DFT results

1. non-crystalline HfO2 carrying 6.7 fluorine atoms per nm² of surface, surface Hf atom (bonded to 3 O and 3 F, and to O of the adsorbate; 2.7 Å below the adsorbate-free surface's top heavy atom) beside intact adsorbed MeOH, coverage 0.84 per nm²: r2SCAN ΔSCF on r2SCAN+rVV10 geometries (remark: its lab check passed, but had no case like this; one small patch, and a learned potential made the glass; the surface is metastable, as it has a lower form; a bond of the surface opens; less sure for a transition metal in a compound) hafnium 4f7/2 core-electron binding energy shift (ΔCEBE) from the same level in the substrate 0.68 eV, initial-state term of ΔEB(Hf 4f7/2) relative to the substrate line 0.45 eV, final-state contribution to the Hf 4f7/2 core-level shift relative to the substrate peak 0.23 eV